Simulation summary

DD-PBE0 predicts that cubic barium fluoride (space group Fm-3m) (+1.6% biaxial strain in (110), no Poisson relaxation) has a calculated energy gap of 11.3 eV. Experiment gives unstrained BaF2 (fluorite, Fm-3m) a band gap of 10.59 eV (low temperature).